Calculated properties

TiTaNi2Al2Si2 (No. 25); LDA (remark: doubtful: the cell and its end members may not have kept one structure); alloy formation enthalpy from the Pmm2 parent compounds TiTaNi2Al4 and TiTaNi2Si4 23.59 meV atom⁻¹